First-principles data

| crystal | system | method | remark | Arrhenius activation energy at 250 °C, relative to the adsorbed state [eV] | lg(k/s⁻¹) for the reaction starting from the adsorbed state, 250 °C | lg(k_rev/s⁻¹), T = 250 °C | lg of the reactive collision probability at the surface at 250 °C |
|---|---|---|---|---|---|---|---|
| amorphous HfO₂ surface with an OH density of 6.7 nm⁻² | reaction O-H* + Hf(NMe2)4 → O-Hf(NMe2)3* + HNMe2 (Hf(NMe2)4 = tetrakis(dimethylamido)hafnium) at a full inhibitor layer of bis(dimethylamino)dimethylsilane (bound by SiMe2(NMe2)2 + H* → SiC4H12N* + C2H7N; 1.7 per nm²), 1.19 nm² cell, gas at 10 Pa | transition-state theory on HSE06-D3(BJ)//r2SCAN+rVV10 | not checked against measurements; from a constrained structure, not a true saddle; includes a rearrangement of the surface; one patch of a glass that a learned potential made; the top may be a constrained point on the way into the layer; with estimated vibrations | 1.02 | -1.6 | 2.5 | -11.9 |